First-principles data

sillimanite (Al2SiO5) in Pnma, No. 62
functional: r2SCAN
bulk modulus K: 174 GPa
measured: bulk modulus 171 GPa (sillimanite, with K' = 4)